Ba2ZrS2Te2 in I4/mmm, -3% uniaxial strain along [001] / PBE0-1/3 / calculated Eg (direct): 1.653 eV